Simulation summary

| Compound | Symmetry | Theory | Result |
|---|---|---|---|
| CaSb2 | P21/m | r2SCAN+rVV10 | theoretical density 5.47 g/cm^3; formation energy with respect to competing phases -4 meV/atom; atomization energy per atom 3.33 eV per atom; density of states at the Fermi level 0.20 per eV per atom |
| Na3Mo2Br9 | Cm | r2SCAN+U | theoretical density 3.74 g/cm^3; formation energy with respect to competing phases 39 meV/atom |
| LuGa | Cmcm | r²SCAN | theoretical density 9.24 g/cm^3; formation energy with respect to competing phases -55 meV/atom; atomization energy per atom 4.27 eV per atom; density of states at the Fermi level 0.54 per eV per atom |
| Co4Cu3CaO12 | Immm | r²SCAN | theoretical density 5.81 g/cm^3; formation energy with respect to competing phases 49 meV/atom; atomization energy per atom 4.56 eV per atom; density of states at the Fermi level 0.14 per eV per atom |